compound  space group  functional  remark  highest zone-center phonon frequency [cm⁻¹]
Mn3AuZn2  P-3m1  SevenNet-l3i5 (machine-learned potential)  without LO-TO splitting  239